Simulation summary

The reaction Ru(EtCp)2 → C14H17Ru* + H* (by C-H scission; Ru(EtCp)2 = bis(ethylcyclopentadienyl)ruthenium) at a full inhibitor layer of acetylacetone (enol) (bound by Hacac → C5H7O2* + ½ H2; 2.7 per nm²), less one molecule per cell, on bare W(110) slab (1.48 nm² cell) was studied in r2SCAN+rVV10 (remark: a spectator ligand has slipped on or left its metal), where its qB(reacting W, TS) from Bader charge analysis equals 0.36 e, its qB(reacting C, TS) from Bader charge analysis equals -0.51 e and its qB(reacting H, TS) from Bader charge analysis equals -0.15 e.